Computed values

HfSnSSe₃ [P3m1], neutral sulfur on the hafnium site (S_Hf), 24-atom host supercell by r²SCAN+D3(BJ) => mean outward shift of the defect site's first shell of neighbours -0.083 Å, largest shift of a host atom 0.112 Å
skutterudite EuOs₄Sb₁₂, neutral osmium on the antimony site (Os_Sb), 34-atom host supercell by GGA-PBE => mean outward shift of the defect site's first shell of neighbours -0.254 Å, largest shift of a host atom 0.381 Å
ordered CuIn₀.₅Al₁.₅ [Fmm2], neutral indium on the copper site (In_Cu), 36-atom host supercell by GGA-PBE => mean outward shift of the defect site's first shell of neighbours 0.159 Å, largest shift of a host atom 0.288 Å
InGaAl2Sb4 [Pmm2], neutral Sb vacancy (next to 2 Al and 2 In), 32-atom cell by GGA-PBEsol => mean outward shift of the defect site's first shell of neighbours -0.293 Å, largest shift of a host atom 0.719 Å
TiTaAgAl₃ [Amm2], neutral aluminum vacancy (V_Al) (site 2 of 3), 36-atom host supercell by GGA-PBE => mean outward shift of the defect site's first shell of neighbours -0.021 Å, largest shift of a host atom 0.091 Å
ordered Ta₀.₅Nb₀.₅C [P-6m2], neutral tantalum vacancy (V_Ta), 32-atom host supercell by GGA-PBEsol => mean outward shift of the defect site's first shell of neighbours 0.055 Å, largest shift of a host atom 0.108 Å
Mg3HgS2Se2 [Pmm2], neutral S-on-Se antisite (next to 2 Hg and 2 Mg), 32-atom cell by GGA-PBE => mean outward shift of the defect site's first shell of neighbours -0.090 Å, largest shift of a host atom 0.108 Å
BaNCSCl [P2₁/m], neutral sulfur vacancy (V_S), 30-atom host supercell by GGA-PBEsol => mean outward shift of the defect site's first shell of neighbours -0.226 Å, largest shift of a host atom 0.672 Å
Na₂CdSn [P6₃/mmc], neutral cadmium on the tin site (Cd_Sn), 32-atom host supercell by GGA-PBEsol => mean outward shift of the defect site's first shell of neighbours -0.037 Å, largest shift of a host atom 0.037 Å
Si₄C₃Ge [P-43m], neutral germanium vacancy (V_Ge), 64-atom host supercell by GGA-PBE => mean outward shift of the defect site's first shell of neighbours -0.084 Å, largest shift of a host atom 0.084 Å
scandium aluminate [R-3], neutral scandium vacancy (V_Sc), 40-atom host supercell by LDA => mean outward shift of the defect site's first shell of neighbours 0.132 Å, largest shift of a host atom 0.213 Å
ordered Mg₀.₈Zn₀.₂O [C2/m], neutral oxygen vacancy (V_O) (next to 4 Mg and 2 Zn), 30-atom host supercell by GGA-PBEsol => mean outward shift of the defect site's first shell of neighbours -0.047 Å, largest shift of a host atom 0.320 Å
IrPtPd2Si4 [Pm], neutral Ir vacancy, 32-atom cell by r²SCAN => mean outward shift of the defect site's first shell of neighbours -0.069 Å, largest shift of a host atom 0.189 Å
Ga4Al3As7 [Cm], neutral As vacancy (site 4 of 7), 28-atom cell by LDA => mean outward shift of the defect site's first shell of neighbours -0.233 Å, largest shift of a host atom 0.909 Å
ordered ZnSe₀.₅Te₀.₅ [P-4m2], neutral selenium on the tellurium site (Se_Te), 32-atom host supercell by GGA-PBEsol => mean outward shift of the defect site's first shell of neighbours -0.130 Å, largest shift of a host atom 0.130 Å
ordered W₀.₆Mo₀.₄ [I4/mmm], neutral molybdenum on the tungsten site (Mo_W) (next to 8 W), 25-atom host supercell by GGA-PBEsol => mean outward shift of the defect site's first shell of neighbours -0.003 Å, largest shift of a host atom 0.003 Å